Compound  Case  Theory  Magnetic moment summed over the atomic spheres of the GeCl at 163.48 fs [μ_B]  Magnetic moment summed over the atomic spheres of the GeCl at 211.18 fs [μ_B]
(100)-oriented Si$_{0.5}$Ge$_{0.5}$ (2×1 surface reconstruction, termination of 1 Cl/dimer atom)  recoil ejection of GeCl from the surface, GeCl with 3 Ge-Si bonds to the surface given 7.903 eV of translational energy straight out along the normal, its Ge starting 2.09 Å under the highest atom, single run in a 1.22 nm² cell at 0 K  r²SCAN molecular dynamics  0.00  0.22